{"compound": "H-saturated Si(100)-2×1 (two H per dimer, one on each Si)", "system": "reaction Si-H* + MgCp2 → Si-C5H5* + MgH(C5H5) (ligand's swap with surface hydrogen), simulation box cross-sectional area: 1.18 nm2", "method": "r2SCAN+rVV10", "Si-C distance at the transition state (a bond that the reaction forms) [Å]": 2.00, "Mg-H distance at the transition state (a bond that the reaction forms) [Å]": 1.81, "Si-H distance at the transition state (a bond that the reaction breaks) [Å]": 2.11, "Mg-C distance at the transition state (a bond that the reaction breaks) [Å]": 3.21}